DFT results

r²SCAN gives tetragonal ordered MgTe0.5Se0.5 (P4/mmm, No. 123) an energy offset between the first and second valence bands of 0.00 eV.
r²SCAN+rVV10 predicts that MgBe2Te3 (Cc) has an energy offset between the first and second valence bands of 0.01 eV.
r²SCAN+rVV10 predicts that monoclinic C14H10Cl4 (P21, No. 4) has an energy offset between the first and second valence bands of 0.00 eV.
r²SCAN gives Bi2In4S9 (P-3c1) an energy offset between the first and second valence bands of 0.00 eV.
r²SCAN+rVV10 predicts that monoclinic Ca5GeSe6 (C2/m, No. 12) has an energy offset between the first and second valence bands of 0.28 eV.
r²SCAN predicts that Sr4N2Se (Cmcm) has an energy offset between the first and second valence bands of 0.00 eV.
r²SCAN+rVV10 predicts that Rb2AuAs (Cmcm) has an energy offset between the first and second valence bands of 0.67 eV.
r²SCAN gives double perovskite Ca2AlTaO6 an energy offset between the first and second valence bands of 0.00 eV.
r²SCAN gives monoclinic Cd3GeSe2F6 (C2/m, No. 12) an energy offset between the first and second valence bands of 0.01 eV.
r²SCAN gives tetragonal LiLaMo2O8 (I-4, No. 82) an energy offset between the first and second valence bands of 0.00 eV.
r²SCAN+rVV10 predicts that C18H19NO (P-1) has an energy offset between the first and second valence bands of 0.01 eV.
r²SCAN+rVV10 predicts that cubic Fr2KLaBr6 (Fm-3m, No. 225) has an energy offset between the first and second valence bands of 0.00 eV.